ωB97M-V/C-PCM//B3LYP-D4 gives In–P bond cleavage in In(OH)2(H2O)-PH2 (a cluster model of InP) by HF in aqueous solution (4 extra explicit H2O, [etchant] = 1 M, incoming ligand coordinates to the metal first) (remark: this method missed its lab check; includes the metal's uptake of water; the metal may hold too few waters) a ΔG of the reactant complex vs. separated reactants (25 °C) of -31.1 kJ/mol, a Gibbs free energy of the first transition state (H transfer) relative to the separated reactants at 25 °C of 41.7 kJ/mol, a ΔG(INT1) relative to the separated reactants, bond intact and no new ligand but water on the metal, 25 °C of -4.4 kJ/mol, a Gibbs free energy of TS2 (In–F bond formation) relative to the separated reactants at 25 °C of 36.1 kJ/mol, a free energy of intermediate 2, with the bond unbroken and a new non-aqua ligand on the metal centre, relative to the isolated reactants at 25 °C of -21.4 kJ/mol and a ΔG(separated reactants → In-P cleavage TS3) at 25 °C of -13.2 kJ/mol.

r2SCAN-D4/SMD//B3LYP-D4 predicts that the aqueous oxidation of the Ge-H bond of GeH3-H by ClO⁻ (3 further explicit waters, etchant at 1 mol/L, one-step oxidation) (remark: this method missed its lab check) has a ΔG of the reactant complex vs. separated reactants (25 °C) of 27.1 kJ/mol, a Gibbs energy of the transition state relative to the separated reactants (Ge-O forms, H-O forms, Ge-H breaks and O-Cl breaks, 25 °C) of 80.7 kJ/mol and a relative Gibbs energy of the post-reaction complex (25 °C, separated reactants as zero) of -315.0 kJ/mol.

r2SCAN-D4/SMD//B3LYP-D4 gives Si-Si scission by OH⁻(aq) (Si model cluster: Si(SiH3)F2-SiH3) (associative path, 1 extra explicit water, 1 M etchant) (remark: this method missed its lab check; with so few waters the separated reactants lie too high, so the etchant seems too reactive) a ΔG of the reactant complex vs. separated reactants (25 °C) of 26.9 kJ/mol, a free energy ΔG of the reaction intermediate referenced to infinitely separated reactants (adduct, 25 °C) of -82.1 kJ/mol, a ΔG(separated reactants → TS2) at 25 °C (H transfer with Si–Si bond breaking) of -41.7 kJ/mol and a relative Gibbs energy of the post-reaction complex (25 °C, separated reactants as zero) of -186.6 kJ/mol.

LC-ωPBE-D3(BJ)/SMD//B3LYP-D4 predicts that Si–N bond cleavage in the silicon nitride cluster model Si(OH)3-NHSi(OH)3 by HF with HCl in aqueous solution (associative reaction path, 1 M etchant as a preformed complex, 3 added explicit waters) (remark: this method missed its lab check) has a ΔG of the reactant complex vs. separated reactants (25 °C) of 10.3 kJ/mol, a G_rel of the Si–F bond-forming, H-transfer transition state TS1 (25 °C, zero at separated reactants) of 17.8 kJ/mol, a free energy ΔG of the reaction intermediate referenced to infinitely separated reactants (adduct, 25 °C) of -27.1 kJ/mol, a ΔG of TS2 vs. separated reactants (Si–N cleavage, 25 °C) of -8.4 kJ/mol and a relative Gibbs energy of the post-reaction complex (25 °C, separated reactants as zero) of -72.9 kJ/mol.

r2SCAN-D4/SMD//B3LYP-D4 predicts that Al–O bond cleavage in Al(OH)F(H2O)-OAl(OH)2(H2O) (a cluster model of Al2O3) by H3PO4 in aqueous solution (3 extra explicit H2O, [etchant] = 1 M, incoming ligand coordinates to the metal first) (remark: this method missed its lab check; includes the metal's uptake of water; the metal may hold too few waters; forms with a further bridge, which can be much lower, were left out) has a ΔG of the reactant complex vs. separated reactants (25 °C) of -68.5 kJ/mol, an activation free energy from the separated reactants to the first transition state (Al–O bond formation) at 25 °C of -28.9 kJ/mol, a G_rel of the intermediate after coordination of a new non-water ligand to the metal and before bond cleavage (25 °C, reference: separated reactants) of -91.3 kJ/mol, a ΔG of TS2 vs. separated reactants (Al–O cleavage, 25 °C) of -34.6 kJ/mol and a relative Gibbs energy of the post-reaction complex (25 °C, separated reactants as zero) of -81.9 kJ/mol.

ωB97M-V/SMD//B3LYP-D4 gives Si–N bond cleavage in SiF3-N(CH3)2 (a cluster model of SiCN) by HF together with H3O⁺ in aqueous solution (associative reaction path, 1 M etchant as a preformed complex, 3 added explicit waters) (remark: this method missed its lab check) a ΔG of the reactant complex vs. separated reactants (25 °C) of 28.8 kJ/mol, a Gibbs free energy of the first transition state (Si-F bond formation and 2 H transfers) relative to the separated reactants at 25 °C of 34.3 kJ/mol, a Gibbs energy change from the separated reactants to the first intermediate (adduct) at 25 °C of -69.3 kJ/mol, a Gibbs free energy of TS2 (Si–O bond formation) relative to the separated reactants at 25 °C of -50.8 kJ/mol, a G(INT2, adduct) − G(separated reactants) at 25 °C of -75.4 kJ/mol and a free energy of the third transition state (Si-N bond breaking with hydrogen transfer) with respect to the isolated reactants at 25 °C of -4.6 kJ/mol.

r2SCAN-D4/SMD//B3LYP-D4 gives the aqueous cleavage of the Ge-Si bond of Ge(SiH3)2(OH)-SiH3 (a cluster model of SiGe) by OH⁻ with N(CH3)4⁺ (3 further explicit waters, etchant at 1 mol/L, its parts already together, associative path) (remark: this method missed its lab check) a ΔG of the reactant complex vs. separated reactants (25 °C) of 0.8 kJ/mol, a G_rel of the Ge–O bond-forming, H-transfer transition state TS1 (25 °C, zero at separated reactants) of 25.9 kJ/mol, a Gibbs energy change from the separated reactants to the first intermediate (adduct) at 25 °C of 21.6 kJ/mol, a second-intermediate free energy referenced to the free reactants (bond broken, entering group bonded to the centre, 25 °C) of 73.6 kJ/mol, a ΔG(separated reactants → H-transfer TS3) at 25 °C of 74.0 kJ/mol and a relative Gibbs energy of the post-reaction complex (25 °C, separated reactants as zero) of -1.7 kJ/mol.

r2SCAN-D4/SMD//B3LYP-D4 predicts that Si–O bond cleavage in Si(OSiH3)F2-OSiH3 (a cluster model of SiO2) by F⁻ in aqueous solution (2 extra explicit H2O, [etchant] = 1 M, associative pathway) (remark: this method missed its lab check) has a ΔG of the reactant complex vs. separated reactants (25 °C) of 31.0 kJ/mol, a Gibbs energy change from the separated reactants to the first intermediate (adduct) at 25 °C of -28.1 kJ/mol, a Gibbs free energy of TS2 (Si–O bond formation) relative to the separated reactants at 25 °C of -1.0 kJ/mol, a G(INT2, adduct) − G(separated reactants) at 25 °C of -4.2 kJ/mol, a ΔG‡ of TS3 (step with 2 H transfers) with respect to the separated reactants at 25 °C of 23.8 kJ/mol and a Gibbs free energy change for forming the third intermediate (adduct) from the isolated reactants at 25 °C of 20.1 kJ/mol.

r2SCAN-D4/SMD//B3LYP-D4 predicts that the aqueous cleavage of the Si-Sb bond of SiH2(OH)-SbH2 (a cluster model of antimony-doped silicon) by water (helped by H3PO4) (adduct-free direct pathway, 1 M etchant, 3 added explicit waters) (remark: this method missed its lab check) has a ΔG of the reactant complex vs. separated reactants (25 °C) of 21.1 kJ/mol, a free energy of TS1 with respect to the isolated reactants at 25 °C (Si–O bond forming, Si–Sb bond breaking, hydrogen transfer) of 68.0 kJ/mol, an intermediate free energy referenced to the free reactants (bond broken, entering group bonded to the centre, 25 °C) of 47.1 kJ/mol, a relative Gibbs energy of TS2 (hydrogen transfer, 25 °C, separated reactants as zero) of 48.4 kJ/mol and a relative Gibbs energy of the post-reaction complex (25 °C, separated reactants as zero) of -50.2 kJ/mol.

LC-ωPBE-D3(BJ)/SMD//B3LYP-D4 gives the aqueous cleavage of the W-O bond of WO2(OH)-OWO2OH (a cluster model of WO3) by acid hydrolysis with H3O⁺ (no further explicit waters, etchant at 1 mol/L, hydrolysis) (remark: this method missed its lab check; includes the metal's uptake of water; the metal may hold too few waters; with so few waters the separated reactants lie too high, so the etchant seems too reactive; forms with a further bridge, which can be much lower, were left out) a ΔG of the reactant complex vs. separated reactants (25 °C) of -12.6 kJ/mol and a relative Gibbs energy of the post-reaction complex (25 °C, separated reactants as zero) of 22.3 kJ/mol.

DLPNO-CCSD(T)/CBS//B3LYP-D4 plus ωB97M-V/SMD solvation gives the SiF3-C2H5 cluster (modelling a low-k film, as deposited or after a plasma) undergoing Si-C bond cleavage by HF2⁻ in water (3 extra explicit H2O, [etchant] = 1 M, associative pathway) (remark: this method missed its lab check) a ΔG of the reactant complex vs. separated reactants (25 °C) of 29.1 kJ/mol, an activation free energy from the separated reactants to the first transition state (Si–F bond formation) at 25 °C of 36.1 kJ/mol, a Gibbs energy change from the separated reactants to the first intermediate (adduct) at 25 °C of 10.2 kJ/mol, a Gibbs free energy of TS2 (Si–F bond formation with H transfer) relative to the separated reactants at 25 °C of 47.1 kJ/mol, a G(INT2, adduct) − G(separated reactants) at 25 °C of 46.0 kJ/mol and a ΔG of TS3 relative to separated reactants (Si–C bond breaking, H transfer, 25 °C) of 123.4 kJ/mol.

ωB97M-V/SMD//B3LYP-D4 gives the aqueous cleavage of the In-N bond of InCl2(H2O)-NHIn(OH)2(H2O) (a cluster model of InN) by HCl (3 further explicit waters, etchant at 1 mol/L, its parts already together, a path on which the metal first binds the new group) (remark: this method missed its lab check; includes the metal's uptake of water; the metal may hold too few waters; forms with a further bridge, which can be much lower, were left out) a ΔG of the reactant complex vs. separated reactants (25 °C) of -75.2 kJ/mol, an activation free energy from the separated reactants to the first transition state (In–Cl bond formation) at 25 °C of -61.4 kJ/mol, a G_rel of the intermediate after coordination of a new non-water ligand to the metal and before bond cleavage (25 °C, reference: separated reactants) of -82.3 kJ/mol, a Gibbs free energy of TS2 (In–N bond cleavage with 2 H transfers) relative to the separated reactants at 25 °C of -15.5 kJ/mol and a relative Gibbs energy of the post-reaction complex (25 °C, separated reactants as zero) of -97.2 kJ/mol.

ωB97M-V/SMD//B3LYP-D4 gives the aqueous cleavage of the W-N bond of WO2(OH)-NHWO2OH (a cluster model of the oxidised surface of a nitride of W) by H2O2 (keeping its O-O bond) (3 further explicit waters, etchant at 1 mol/L, a path on which the metal first binds the new group) (remark: this method missed its lab check; includes the metal's uptake of water; the metal may hold too few waters; forms with a further bridge, which can be much lower, were left out) a ΔG of the reactant complex vs. separated reactants (25 °C) of -35.6 kJ/mol, an activation free energy from the separated reactants to the first transition state (W–O bond formation) at 25 °C of -34.1 kJ/mol, a G_rel of the intermediate after coordination of a new non-water ligand to the metal and before bond cleavage (25 °C, reference: separated reactants) of -42.5 kJ/mol, a ΔG of TS2 vs. separated reactants (W–N cleavage, 25 °C) of -15.3 kJ/mol and a relative Gibbs energy of the post-reaction complex (25 °C, separated reactants as zero) of -118.9 kJ/mol.

r2SCAN-D4/SMD//B3LYP-D4 predicts that the aqueous oxidation of the Si-H bond of SiH(SiH3)F-H (a cluster model of silicon) by peracetic acid (3 further explicit waters, etchant at 1 mol/L, multistep oxidation) (remark: this method missed its lab check) has a ΔG of the reactant complex vs. separated reactants (25 °C) of 22.0 kJ/mol, a G_rel of the Si–O bond-forming, H-transfer transition state TS1 (25 °C, zero at separated reactants) of 29.5 kJ/mol, a free energy ΔG of the reaction intermediate referenced to infinitely separated reactants (adduct, 25 °C) of 29.5 kJ/mol, a relative Gibbs energy of TS2 at 25 °C (forming H-O, breaking Si-H and O-O, transferring H, separated reactants = 0) of 39.1 kJ/mol and a relative Gibbs energy of the post-reaction complex (25 °C, separated reactants as zero) of -416.5 kJ/mol.

ωB97M-V/C-PCM//B3LYP-D4 gives acid hydrolysis of the Si–O bond in the SiO2 cluster model Si(OH)2F-OSi(OH)3 by aqueous H3O⁺ (no extra explicit H2O, [etchant] = 1 M, associative mechanism) (remark: this method missed its lab check; with so few waters the separated reactants lie too high, so the etchant seems too reactive) a ΔG of the reactant complex vs. separated reactants (25 °C) of -20.5 kJ/mol, a G_rel of the Si–O bond-forming, H-transfer transition state TS1 (25 °C, zero at separated reactants) of 69.8 kJ/mol, a free energy ΔG of the reaction intermediate referenced to infinitely separated reactants (adduct, 25 °C) of 38.3 kJ/mol, a Gibbs free energy of TS2 (Si–O bond cleavage with H transfer) relative to the separated reactants at 25 °C of 53.1 kJ/mol and a relative Gibbs energy of the post-reaction complex (25 °C, separated reactants as zero) of 24.4 kJ/mol.

r2SCAN-D4/SMD//B3LYP-D4 predicts that Si–C bond cleavage by H3PO4 in the low-k organosilicate cluster model Si(OH)2F-CH3 in aqueous solution (3 extra explicit H2O, [etchant] = 1 M, associative pathway) (remark: this method missed its lab check) has a ΔG of the reactant complex vs. separated reactants (25 °C) of 6.5 kJ/mol, an activation free energy from the separated reactants to the first transition state (Si–O bond formation) at 25 °C of 42.8 kJ/mol, a free energy ΔG of the reaction intermediate referenced to infinitely separated reactants (adduct, 25 °C) of 33.1 kJ/mol, a Gibbs energy at 25 °C of the second activated complex (Si–C bond scission and 2 hydrogen transfers) taking the separated reactants as zero of 148.3 kJ/mol and a relative Gibbs energy of the post-reaction complex (25 °C, separated reactants as zero) of -73.2 kJ/mol.

ωB97M-V/C-PCM//B3LYP-D4 predicts that Ge–Si bond cleavage in GeH2(SiH3)-SiH3 (a cluster model of SiGe) by F⁻ in aqueous solution (adduct-free direct pathway, 1 M etchant, 4 added explicit waters) (remark: this method missed its lab check) has a ΔG of the reactant complex vs. separated reactants (25 °C) of 35.1 kJ/mol, a Gibbs energy of the first transition state relative to the separated reactants (Ge-F forms, Ge-O forms and Ge-Si breaks, 25 °C) of 163.8 kJ/mol, an intermediate free energy referenced to the free reactants (bond broken, entering group bonded to the centre, 25 °C) of 153.1 kJ/mol, a Gibbs free energy of TS2 (Ge–F bond cleavage with H transfer) relative to the separated reactants at 25 °C of 160.0 kJ/mol and a relative Gibbs energy of the post-reaction complex (25 °C, separated reactants as zero) of 43.7 kJ/mol.

ωB97M-V/C-PCM//B3LYP-D4 predicts that the aqueous cleavage of the B-O bond of B(OH)F-OSi(OH)3 (a cluster model of borosilicate glass) by H3PO4 (3 further explicit waters, etchant at 1 mol/L, associative path) (remark: this method missed its lab check) has a ΔG of the reactant complex vs. separated reactants (25 °C) of 7.4 kJ/mol and a G(INT2, adduct) − G(separated reactants) at 25 °C of 22.3 kJ/mol.

ωB97M-V/SMD//B3LYP-D4 predicts that Si–C bond cleavage by HF in the low-k organosilicate cluster model Si(CH3)(OH)2-CH3 in aqueous solution (microsolvated by 3 additional H2O, c(etchant) = 1 mol/L, dissociative path) (remark: this method missed its lab check) has a ΔG of the reactant complex vs. separated reactants (25 °C) of 21.3 kJ/mol, a Gibbs energy of the first transition state relative to the separated reactants (Si-C breaks and 3 H transfers, 25 °C) of 166.2 kJ/mol, a free energy of the bond-cleaved intermediate (no replacement group bound) with respect to the isolated reactants at 25 °C of 116.0 kJ/mol and a relative Gibbs energy of the post-reaction complex (25 °C, separated reactants as zero) of -99.5 kJ/mol.

r2SCAN-D4/SMD//B3LYP-D4 predicts that Si-N bond scission by aqueous H3PO4 in Si(NH2)3-NH2 (a model cluster for Si3N4) (no extra explicit H2O, [etchant] = 1 M, associative mechanism) (remark: this method missed its lab check) has a ΔG of the reactant complex vs. separated reactants (25 °C) of -43.9 kJ/mol, a G_rel of the Si–O bond-forming, H-transfer transition state TS1 (25 °C, zero at separated reactants) of -20.5 kJ/mol, a free energy ΔG of the reaction intermediate referenced to infinitely separated reactants (adduct, 25 °C) of -104.4 kJ/mol, a ΔG of TS2 vs. separated reactants (Si–N cleavage, 25 °C) of -67.0 kJ/mol and a relative Gibbs energy of the post-reaction complex (25 °C, separated reactants as zero) of -120.7 kJ/mol.

ωB97M-V/C-PCM//B3LYP-D4 predicts that the aqueous cleavage of the Ge-O bond of Ge(OH)3-OSiH3 (a cluster model of SiGe's oxide) by OH⁻ (4 further explicit waters, etchant at 1 mol/L, associative path) (remark: this method missed its lab check) has a ΔG of the reactant complex vs. separated reactants (25 °C) of -14.9 kJ/mol, an activation free energy from the separated reactants to the first transition state (Ge–O bond formation) at 25 °C of 4.1 kJ/mol, a Gibbs energy change from the separated reactants to the first intermediate (adduct) at 25 °C of 1.2 kJ/mol, a G(INT2, adduct) − G(separated reactants) at 25 °C of -34.3 kJ/mol, a ΔG(separated reactants → Ge-O cleavage TS3) at 25 °C of -6.2 kJ/mol and a relative Gibbs energy of the post-reaction complex (25 °C, separated reactants as zero) of -27.0 kJ/mol.

LC-ωPBE-D3(BJ)/SMD//B3LYP-D4 gives HF2⁻-mediated Si–O bond scission in the SiO2 model cluster SiF3-OSiH3 in water (2 extra explicit H2O, [etchant] = 1 M, associative pathway) (remark: this method missed its lab check) a ΔG of the reactant complex vs. separated reactants (25 °C) of 27.2 kJ/mol, a Gibbs energy change from the separated reactants to the first intermediate (adduct) at 25 °C of -15.1 kJ/mol, a Gibbs free energy of TS2 (Si–F bond formation with H transfer) relative to the separated reactants at 25 °C of 2.5 kJ/mol, a G(INT2, adduct) − G(separated reactants) at 25 °C of -7.0 kJ/mol, a ΔG‡ of TS3 (step with 2 H transfers) with respect to the separated reactants at 25 °C of -3.5 kJ/mol and a Gibbs free energy change for forming the third intermediate (adduct) from the isolated reactants at 25 °C of -36.2 kJ/mol.

ωB97M-V/C-PCM//B3LYP-D4 gives Ga–O bond cleavage by F⁻ in the gallium silicate cluster model Ga(OH)2(H2O)-OSi(OH)3 in aqueous solution (3 extra explicit H2O, [etchant] = 1 M, incoming ligand coordinates to the metal first) (remark: this method missed its lab check; includes the metal's uptake of water; the metal may hold too few waters; forms with a further bridge, which can be much lower, were left out) a ΔG of the reactant complex vs. separated reactants (25 °C) of -27.9 kJ/mol, a G_rel of the intermediate after coordination of a new non-water ligand to the metal and before bond cleavage (25 °C, reference: separated reactants) of -50.0 kJ/mol and a Gibbs free energy of TS2 (Ga–O bond cleavage with 2 H transfers) relative to the separated reactants at 25 °C of 3.7 kJ/mol.

ωB97M-V/C-PCM//B3LYP-D4 gives Si-H cleavage, Si(GeH3)3-H cluster for SiGe, OH⁻ with N(CH3)4⁺, aqueous (associative reaction path, 1 M etchant as a preformed complex, 3 added explicit waters) (remark: this method missed its lab check) a ΔG of the reactant complex vs. separated reactants (25 °C) of 36.4 kJ/mol, an activation free energy from the separated reactants to the first transition state (Si–O bond formation) at 25 °C of 39.0 kJ/mol, a free energy ΔG of the reaction intermediate referenced to infinitely separated reactants (adduct, 25 °C) of 8.7 kJ/mol, a ΔG(separated reactants → TS2) for Si–H bond cleavage with transfer of H at 25 °C of 85.5 kJ/mol and a relative Gibbs energy of the post-reaction complex (25 °C, separated reactants as zero) of -68.0 kJ/mol.

ωB97M-V/SMD//B3LYP-D4 predicts that SiF3–OSiF3 + H2O (aqueous Si–O cleavage assisted by H3PO4, SiO2 cluster model) (3 extra explicit H2O, [etchant] = 1 M, associative pathway) (remark: this method missed its lab check) has a ΔG of the reactant complex vs. separated reactants (25 °C) of 24.7 kJ/mol, an activation free energy from the separated reactants to the first transition state (Si–O bond formation) at 25 °C of 29.9 kJ/mol, a Gibbs energy change from the separated reactants to the first intermediate (adduct) at 25 °C of 2.7 kJ/mol, a G(INT2, adduct) − G(separated reactants) at 25 °C of 1.4 kJ/mol, a free energy of the third transition state (Si-O bond breaking with hydrogen transfer) with respect to the isolated reactants at 25 °C of 17.9 kJ/mol and a relative Gibbs energy of the post-reaction complex (25 °C, separated reactants as zero) of 11.9 kJ/mol.

ωB97M-V/SMD//B3LYP-D4 gives Br2 oxidation of the Si–H bond in Si(OSiH3)3-H in water (cluster model of native oxide on Si) (etchant conc. 1 M, single-step oxidation, 3 added explicit H₂O) (remark: this method missed its lab check) a ΔG of the reactant complex vs. separated reactants (25 °C) of 33.8 kJ/mol, a Gibbs energy of the transition state relative to the separated reactants (Si-O forms, H-Br forms, Si-H breaks and Br-Br breaks, 25 °C) of 63.9 kJ/mol and a relative Gibbs energy of the post-reaction complex (25 °C, separated reactants as zero) of -225.4 kJ/mol.

PBE0-D3(BJ)/SMD//B3LYP-D4 predicts that the aqueous cleavage of the Si-N bond of Si(OH)3-NHSiH3 (a cluster model of silicon nitride) by HF2⁻ (2 further explicit waters, etchant at 1 mol/L, associative path) (remark: this method missed its lab check) has a ΔG of the reactant complex vs. separated reactants (25 °C) of 1.7 kJ/mol, an activation free energy from the separated reactants to the first transition state (Si–F bond formation) at 25 °C of 48.4 kJ/mol, a Gibbs energy change from the separated reactants to the first intermediate (adduct) at 25 °C of 26.9 kJ/mol, a Gibbs energy ΔG at 25 °C of transition state 2 (2 hydrogen transfers) referenced to infinitely separated reactants of 49.7 kJ/mol, a G(INT2, adduct) − G(separated reactants) at 25 °C of 10.1 kJ/mol and a ΔG(separated reactants → Si-N cleavage TS3) at 25 °C of 14.6 kJ/mol.

PBE0-D3(BJ)/SMD//B3LYP-D4 predicts that the aqueous Ge–Si oxidation reaction between H2O2 and the GeH2(SiH3)–SiH3 molecular cluster model of SiGe (6 additional explicit water molecules, 1 M etchant, stepwise oxidation) (remark: this method missed its lab check) has a ΔG of the reactant complex vs. separated reactants (25 °C) of 27.3 kJ/mol, an activation free energy from the separated reactants to the first transition state (Si–O bond formation) at 25 °C of 88.8 kJ/mol, a free energy of INT1 (bond still intact) relative to isolated reactants at 25 °C of 84.1 kJ/mol, a ΔG of TS2 vs. separated reactants (Ge–Si cleavage, 25 °C) of 120.7 kJ/mol, a Gibbs free energy of the second intermediate (bond cleaved, nothing in its place) relative to the separated reactants at 25 °C of 100.6 kJ/mol and a Gibbs energy of the third transition state relative to the separated reactants (Ge-O forms, O-O breaks and H transfer, 25 °C) of 123.3 kJ/mol.

ωB97M-V/SMD//B3LYP-D4 gives low-k OSG Si-O scission by F⁻(aq) with NH4⁺(aq) (cluster model Si(CH3)2(OH)-OSiH3) (associative reaction path, 1 M etchant as a preformed complex, 3 added explicit waters) (remark: this method missed its lab check) a ΔG of the reactant complex vs. separated reactants (25 °C) of 20.8 kJ/mol, an activation free energy from the separated reactants to the first transition state (Si–F bond formation) at 25 °C of 63.6 kJ/mol, a free energy ΔG of the reaction intermediate referenced to infinitely separated reactants (adduct, 25 °C) of 56.5 kJ/mol, a ΔG of TS2 vs. separated reactants (Si–O cleavage, 25 °C) of 73.3 kJ/mol and a relative Gibbs energy of the post-reaction complex (25 °C, separated reactants as zero) of 37.1 kJ/mol.

PBE0-D3(BJ)/SMD//B3LYP-D4 gives Ge–Ge bond scission by OH⁻ in water for the germanium model cluster GeH2(GeH3)–GeH3 (no extra explicit H2O, [etchant] = 1 M, associative mechanism) (remark: this method missed its lab check; with so few waters the separated reactants lie too high, so the etchant seems too reactive) a ΔG of the reactant complex vs. separated reactants (25 °C) of 18.9 kJ/mol, an activation free energy from the separated reactants to the first transition state (Ge–O bond formation) at 25 °C of 41.5 kJ/mol, a Gibbs energy change from the separated reactants to the first intermediate (adduct) at 25 °C of 33.6 kJ/mol, a relative Gibbs energy of TS2 (Ge-Ge cleavage, 25 °C, separated reactants = 0) of 64.7 kJ/mol, a second-intermediate free energy referenced to the free reactants (bond broken, entering group bonded to the centre, 25 °C) of 27.8 kJ/mol and a ΔG(separated reactants → H-transfer TS3) at 25 °C of 66.1 kJ/mol.

ωB97M-V/SMD//B3LYP-D4 predicts that the cleavage of the Hf–O bond by H2O2 (O–O bond retained) in water for the Hf(OH)F2-OHf(OH)3 cluster model of HfO2 (3 extra explicit H2O, [etchant] = 1 M, incoming ligand coordinates to the metal first) (remark: this method missed its lab check; includes the metal's uptake of water; the metal may hold too few waters; forms with a further bridge, which can be much lower, were left out) has a ΔG of the reactant complex vs. separated reactants (25 °C) of -98.7 kJ/mol, an activation free energy from the separated reactants to the first transition state (Hf–O bond formation) at 25 °C of -80.7 kJ/mol, a Gibbs energy change at 25 °C from the separated reactants to the first intermediate (bond uncleaved, metal bearing a new group other than water) of -115.3 kJ/mol, a free energy of intermediate 2, with the bond unbroken and a new non-aqua ligand on the metal centre, relative to the isolated reactants at 25 °C of -140.1 kJ/mol, a ΔG(separated reactants → Hf-O cleavage TS3) at 25 °C of -72.6 kJ/mol and a relative Gibbs energy of the post-reaction complex (25 °C, separated reactants as zero) of -95.5 kJ/mol.

LC-ωPBE-D3(BJ)/SMD//B3LYP-D4 gives the acid-hydrolytic rupture of the Si–N linkage of SiF3-NHSiH3 (a molecular model of silicon nitride) by H3O⁺ in aqueous media (associative path, 1 extra explicit water, 1 M etchant) (remark: this method missed its lab check; with so few waters the separated reactants lie too high, so the etchant seems too reactive) a ΔG of the reactant complex vs. separated reactants (25 °C) of 30.7 kJ/mol, an activation free energy from the separated reactants to the first transition state (Si–O bond formation) at 25 °C of 56.7 kJ/mol, a Gibbs energy change from the separated reactants to the first intermediate (adduct) at 25 °C of 7.4 kJ/mol, a relative Gibbs energy of TS2 (hydrogen transfer, 25 °C, separated reactants as zero) of 26.9 kJ/mol, a G(INT2, adduct) − G(separated reactants) at 25 °C of 11.8 kJ/mol and a ΔG‡(TS3) relative to separated reactants (Si–N scission + 2 H transfers, 25 °C) of 48.3 kJ/mol.